DFT results

Within optB88-vdW//r2SCAN+rVV10, the reaction Ru(chd)(CO)2* + H2 → RuH(CO)2(chd·H)* on amorphous SiO2 with 4.1 OH per nm², carrying the product of Ru(chd)(CO)3 → Ru(chd)(CO)2* + CO (A = 1.45 nm² per cell) (remark: not checked against measurements; one patch of a glass that a learned potential made; the precursor's own reaction is doubtful; the slab has a lower form) is found to have a transition-state energy relative to the adsorbed state of 1.41 eV, a transition-state energy relative to the separated reactants of 1.37 eV and a reaction energy with the products still adsorbed, referenced to the separated reactants of -0.11 eV.
Within rev-vdW-DF2//r2SCAN+rVV10, the reaction C3H7ClSi* → C3H7* + ClSi* at a full inhibitor layer of trichloro(propyl)silane (bound by Si(nPr)Cl3 → SiC3H7Cl* + 2 Cl*; 1.3 per nm²) on clean Ru(0001) (A = 1.57 nm² per cell) (remark: r2SCAN+rVV10 missed its lab check on layers' densities and losses; a higher saddle may lie on the way; an unconfirmed saddle) is found to have an activation energy Ea of 0.72 eV.
Within r2SCAN+rVV10, the reaction Si(nPr)(OMe)3 → Si(nPr)(OMe)2* + OMe* (Si(nPr)(OMe)3 = trimethoxy(propyl)silane) on hydroxylated m-ZrO2(-111) with 4.5 bridging OH/nm² (A = 1.33 nm² per cell) (remark: this method missed its lab check on barriers; includes a rearrangement of the surface) is found to have a transition-state energy relative to the adsorbed state of 0.62 eV.
Within rev-vdW-DF2//r2SCAN+rVV10, the etch step *GeF2 + HCl(g) → *GeF2-Cl + H (on 1 O) (HCl splitting its H-Cl bond) on fluorinated rutile GeO2(110), with 5.6 terminal F and 5.6 bridging F per nm² (at a site with one Ge that starts bonded to O at 1.84, O at 1.84, O at 1.86, O at 1.86, F at 1.92 and F at 1.92 Å, 1.07 nm² cell) (remark: not checked against measurements; sensitive to the slab's thickness) is found to have a ΔE‡ relative to the adsorbed reactants of 2.38 eV and a transition-state energy relative to the separated reactants of 2.14 eV.
The ligand transfer F* + Hhfac → hfac* + HF, which hands hfac to a top In atom (originally bonded to 6 F) on InF3 (01-12) surface (surface area of 1.17 nm² per cell) was studied in ωB97M-V//r2SCAN+rVV10 (remark: r2SCAN+rVV10 missed its lab check on barriers), where its intrinsic barrier from the adsorbed state equals 0.39 eV, its transition-state energy relative to the separated reactants equals -0.44 eV and its Ea,rev (from the adsorbed products) equals 0.26 eV.
Within rev-vdW-DF2//r2SCAN+rVV10, the reaction H* + H* → H2(g) (recombinative desorption) at the two atoms of one dimer (Si-H and Si-H) on otherwise uncovered Si(001)-2×1 surface, one Ge atom buried just below the reacting site (A = 2.36 nm² per surface cell) (remark: r2SCAN+rVV10 missed its lab check on barriers) is found to have a barrier height of 2.32 eV and an activation energy of the reverse reaction starting from the adsorbed products of 0.58 eV.
The reaction HexSH → C6H13S* + H* (by S-H scission; HexSH = hexanethiol) on amorphous HfO2 with 6.7 OH per nm² (1.19 nm² cell) was studied in rev-vdW-DF2//r2SCAN+rVV10 (remark: r2SCAN+rVV10 missed its lab check on barriers; one patch of a glass that a learned potential made; other bonds change too), where its transition-state energy relative to the adsorbed state equals 0.40 eV and its transition-state energy relative to the separated reactants equals -0.68 eV.
The etch step (*N)HfF3 + H2O(g) → *NH + HfF3(OH)(g) (H2O breaking the last Hf-N back bond; once the site has reacted with 2 HF; Hf in place of the reacting Si atom; the site also has a dative bond to *NH2) on β-Si3N4(0001) with 6.0 NH2 and 6.0 NH per nm² (1.50 nm² cell) was studied in r2SCAN+rVV10 (remark: this method missed its lab check on barriers), where its ΔE‡ relative to the adsorbed reactants equals 0.64 eV, its transition-state energy relative to the separated reactants equals 0.06 eV, its reverse barrier height measured from the adsorbed product state equals 1.01 eV and its maximum energy increase from any state to any later state along the reaction path, counting desorption equals 1.98 eV.